{"compound": "Ca4V2O9", "space_group": "P63/m", "method": "PBE+U", "cell length a [Å]": 5.543, "lattice constant c [Å]": 14.92}
{"compound": "ordered Mg0.5Cd0.5Cl2", "system": "ultrathin sheet", "method": "DFT-HSE06", "computed band gap Eg [eV]": 5.38}